{"compound": "P4/mmm MnPd (110)/P6_3/mmc Ru (10-10) interface, lattice match 3", "method": "r2SCAN+rVV10", "work per unit area to separate the interface into two free surfaces [J m⁻²]": 4.18, "shortest nearest-neighbour distance across the interface [Å]": 2.55, "junction contact potential [eV]": -0.615}
{"compound": "Ge/AlAs heterojunction grown on Ge(110)", "observed": "the interface of Ge with AlAs: conduction band offset 0.67 eV (AlAs's edge is the higher, average over several interfaces, amorphous or crystalline Ge, photoemission)", "method": "HSE06+SOC", "remark": "this method failed a lab check: barrier for electrons", "conduction band offset ΔE_c (positive if lower in the first layer) [eV]": -0.00618}
{"compound": "I41/a SrWO4(001) on F-43m GaAs(100)", "method": "r2SCAN+rVV10", "work per unit area to separate the interface into two free surfaces [J m⁻²]": 0.821, "shortest nearest-neighbour distance across the interface [Å]": 2.08, "interfacial dipole shift [eV]": -0.967}
{"compound": "Mo contact to GaSb (100)", "method": "r2SCAN with HSE06 band edges", "remark": "this method failed a lab check: a barrier's change between two contacts on one III–V crystal; this method failed a lab check: a barrier's change between two nitrides or other such compounds on Si or Ge", "barrier height Φ_Bn [eV]": 0.450, "barrier height Φ_Bp [eV]": 0.0870}
{"compound": "F-43m ZnS (100) with a Pbcn CaNb2O6 (110) overlayer, lattice match 2", "method": "r2SCAN+rVV10 with HSE06 band edges", "valence band offset ΔE_v (positive if lower in the substrate) [eV]": -2.78, "conduction band offset ΔE_c (positive if lower in the substrate) [eV]": -0.900}
{"compound": "BN on CdPSe3", "method": "r2SCAN+rVV10 with HSE06 band edges", "remark": "this method failed a lab check: barrier for holes", "valence band offset ΔE_v (positive if lower in the top layer) [eV]": 0.498}
{"compound": "R-3m SrCN2(01-12) on P63/mmc MoSe2(0001)", "method": "r2SCAN+rVV10", "work per unit area to separate the interface into two free surfaces [J m⁻²]": 0.340, "shortest nearest-neighbour distance across the interface [Å]": 3.26, "interfacial dipole shift [eV]": -0.394}
{"compound": "Fm-3m KBr(100) on Pnma YF3(010)", "method": "r2SCAN+rVV10", "work per unit area to separate the interface into two free surfaces [J m⁻²]": 0.239, "shortest nearest-neighbour distance across the interface [Å]": 2.80, "interfacial dipole shift [eV]": -0.360}
{"compound": "Fm-3m Ag (100)/Fm-3m NaCl (100) Schottky contact", "observed": "Ag on NaCl: Schottky barrier for electrons 4.3 eV (single crystal, internal photoemission threshold)", "method": "r2SCAN+rVV10 with HSE06 band edges", "remark": "this method failed a lab check: a barrier's change between two metals on one substrate", "barrier height Φ_Bn [eV]": 2.41, "barrier height Φ_Bp [eV]": 4.27}
{"compound": "Im-3m Nb(110) on F-43m ZnS(110)", "method": "r2SCAN+rVV10 with HSE06 band edges", "remark": "this method failed a lab check: a barrier's change between two metals on one substrate", "barrier height Φ_Bn [eV]": 0.811, "barrier height Φ_Bp [eV]": 2.59}
{"compound": "P63/mmc MgMoN2(0001) on P42/mnm TiO2(110)", "method": "r2SCAN+rVV10", "work per unit area to separate the interface into two free surfaces [J m⁻²]": 1.83, "shortest nearest-neighbour distance across the interface [Å]": 2.08, "interfacial dipole shift [eV]": -1.70}
{"compound": "Fd-3m YRh2 (100)/Fm-3m Cs2PtCl6 (100) Schottky contact, lattice match 2", "method": "r2SCAN+rVV10 with HSE06 band edges", "remark": "this method failed a lab check: a barrier's change between two metals on one substrate", "barrier height Φ_Bn [eV]": 1.04, "barrier height Φ_Bp [eV]": 2.11}